Computed values

When YCoSb2 in P4/nmm, #129 is calculated with optB88-vdW, the theoretical VBM–CBM gap is 0.0 eV.

When a vanadium dopant on a Si site in A15 Mo3Si in Pm-3n, #223 (site fraction 1/8) is calculated with r²SCAN+SOC, the substitutional energy is 1.5 eV.

When Mg2LaPt2 in I4/mmm, #139 is calculated with N12, the DOS within ~0.2 eV of E_F is 0.472 states/eV per atom.

When Si substituting for Sb (next to 3 Ga and 1 In) in InGa5Sb6 in P2 (1 in 12) is calculated with PET-OMat-S (machine-learned potential), the substitutional energy is 0.6 eV.

We ran HSE06 on the (10-10) surface of LiOsF6 in R-3 (4.6 Å film) and found that its ionization potential is 9.2 eV.

When Bi3Sb3S2Te7 in P1, #1 is calculated with r²SCAN+D4, the theoretical VBM–CBM gap is 0.9 eV.

We ran r²SCAN on the (001) Sr2IrN2 surface in I4/mmm, #139 (thickness t = 18.6 Å) and found that its ⟨d_NN⟩ is 2.168 angstrom, its slab thickness d between the centres of the outermost atoms is 16.22 angstrom and its minimum nearest-neighbour distance is 1.840 angstrom.

We ran TM on Mg2CdZn2Te5 in I-4m2, #119 (remark: doubtful: it includes the strain energy of another functional's geometry) and found that its formation energy per atom is -0.5 eV/atom.

When the (11-20) surface of MgHg3S3Se in R3m (10.4 Å film) is calculated with PBEsol, the surface energy per unit area is 0.3 J/m².

We ran optB88-vdW on a neutral Ge vacancy (next to 6 Zr) in HfZrCGe in P-6m2 (32-atom cell, from the pure elements) (remark: doubtful: it includes the strain energy of another functional's geometry) and found that its defect formation energy is 2.2 eV.

When a Cs dopant on a Ba site (CsBa) in Ba4Sb3 in I-43d, #220 (site fraction 1/16) is calculated with PBEsol, the substitutional energy is 2.0 eV.

We ran PBEsol on a W dopant on a Ta site (WTa) in L12 TaCo3 (site fraction 1/8) and found that its DOS within ~0.4 eV of E_F is 1.027 states/eV per atom.